{"formula": "TiS₂", "sg": "P-3m1, No. 164", "case": "atomically thin sheet, layer number N = 1", "xc": "DFT (LDA)", "remark": "doubtful", "vacuum work function [eV]": 5.98}